First-principles data

* Nb3TaP2N2 (Pm): PET-OMat-S (machine-learned potential) formation energy -0.9 eV per atom
* NiPdGe (Amm2): MACE-MPA-0 (machine-learned potential) formation energy -0.4 eV per atom
* ScAlN2 (Pmmn): LAK (remark: doubtful: it includes the strain energy of another functional's geometry) formation energy -1.6 eV per atom
* Ga2In2PSb3 (Cm): PBEsol formation energy -0.1 eV per atom